{"compound": "InGaZnO₄ (amorphous, quench rate = 3 K/ps)", "system": "In atom (bonded to 6 O at 2.12 to 2.30 Å), defect-free, quenched sample 5", "method": "r2SCAN with semicore states", "remark": "such values missed their lab check, which had only other elements; a learned potential made the glass", "QCC C_Q for In-115 [MHz]": 121}
{"compound": "the reaction TiF* + H* → Ti* + HF* on Al-terminated γ-TiAl(110)", "method": "optB88-vdW//rev-vdW-DF2", "remark": "this method puts whole depositions too far uphill", "ΔE of reaction with adsorbates at infinite separation [eV]": 2.58}
{"compound": "gas-phase reaction Cu(OAc) → Cu + OAc", "method": "a collision-limit estimate on PBE0-D3(BJ)", "remark": "not checked against measurements", "log10 of an upper bound on the high-pressure rate constant in s⁻¹ at 200 °C": -17.9, "log10 of an upper bound on the high-pressure rate constant in s⁻¹ at 300 °C": -11.9, "log10 of an upper bound on the high-pressure rate constant in s⁻¹ at 400 °C": -7.7}
{"compound": "transition-state structure for C diffusing into the Rh(100) slab", "system": "1.7 C atoms/nm², between its most stable site up to 2.15 Å deep and that 2.15 to 4.3 Å deep", "method": "rev-vdW-DF2", "C height above the topmost atoms of the clean surface [Å]": -2.38, "nearest C–Rh separation [Å]": 1.83, "net charge on carbon (Bader partitioning) [e]": -0.38}
{"compound": "amorphous In-Ga-Zn-O (In:Ga:Zn = 4:1:1)", "system": "In atom (bonded to 5 O at 2.05 to 2.19 Å), defect-free, quenched sample 2", "method": "r2SCAN", "remark": "such values missed their lab check, which had only other elements; a learned potential made the glass; the sign means little, as η is near 1", "QCC C_Q for In-115 [MHz]": 82, "quadrupole asymmetry parameter η": 0.96}
{"compound": "adlayer of acac on Si-terminated NiSi2(111)", "system": "1.15 nm² cell, acac: acetylacetonate", "method": "optB88-vdW//rev-vdW-DF2", "remark": "not checked against measurements; the surface itself rearranges; a forced packing, past saturation", "Ē_f per adsorbate (θ = 6.1 nm⁻², zero of energy: CH₄(g), H₂O(g), H₂(g)) [eV]": 4.96}
{"compound": "initially bare amorphous HfO2, after replacing 7.5 O per nm² by 2 F each", "system": "reaction O(surface) + 2 HF(g) → 2 F(surface) + H2O(g), 1.20 nm² cell", "method": "rev-vdW-DF2//r2SCAN+rVV10", "remark": "not checked against measurements; a rebuilt layer, which a real surface needn't reach; one patch of a glass that a learned potential made; the slab may be too thin", "average ΔE of reaction over the coverage range from zero to the present coverage [eV]": -1.70, "average ΔE of reaction over the coverage range from 5.0 per nm² to the present coverage [eV]": -1.26}
{"compound": "Y3ReB7", "space_group": "Cmcm", "system": "r2SCAN structure, axes a < c < b", "method": "LAK", "resistivity–mean free path product for transport along a, constant-λ approximation [×10⁻¹⁶ Ω m²]": 24.9, "(ρ₀λ)_b, constant mean free path [×10⁻¹⁶ Ω m²]": 47.0, "c-axis ρ₀λ figure of merit in the constant-mean-free-path approximation [×10⁻¹⁶ Ω m²]": 50.2, "ρ·λ (constant-MFP model, with ρ taken as 3/Tr σ) [×10⁻¹⁶ Ω m²]": 36.8}
{"compound": "Mo", "space_group": "Im3̄m, no. 229", "system": "in shear on (112) along [11-1], other stresses relaxed", "method": "r2SCAN", "frequency of the softest non-translational phonon mode in a small supercell under 21% shear strain (negative values denote imaginary modes) [THz]": 3.40, "frequency of the softest non-translational phonon mode in a small supercell under 24.5% shear strain (negative values denote imaginary modes) [THz]": 2.52}
{"compound": "CH₂CHCH₂ on the Al/Ir-terminated (110) surface of IrAl", "method": "r2SCAN+rVV10//rev-vdW-DF2", "remark": "the same calculation in rev-vdW-DF2 missed its lab check", "reaction energy of formation from gaseous CH₄ and gaseous H₂ [eV]": 2.10}
{"compound": "interstitial hydrogen in amorphous indium gallium zinc oxide (In:Ga:Zn = 1:1:2)", "system": "mean over sites", "method": "HSE06", "remark": "a learned potential made the glass; not checked against measurements; the RPA puts such levels lower in energy", "(+1/-1) transition level below the conduction band minimum (only hydride configurations counted for charge -1) [eV]": -0.86}
{"compound": "β-Ga₂O₃", "space_group": "C2/m, no. 12", "system": "cadmium replacing gallium (Cd_Ga), on the 4i site with 6 O neighbours at a mean 2.00 Å", "method": "HSE06", "remark": "may be too shallow; not checked against measurements", "zero-phonon line for electron capture in charge state 0 [eV]": 3.26, "Franck–Condon relaxation energy on electron trapping by the 0 charge state [eV]": 0.71, "average phonon energy for electron capture in charge state 0 [meV]": 65, "lower limit of the Huang-Rhys parameter for electron capture at q = 0": 10.9, "classical barrier height Eb for radiationless electron capture at defect charge 0 [eV]": 2.32, "emission maximum assuming radiative electron capture by a center of charge 0 [eV]": 2.56}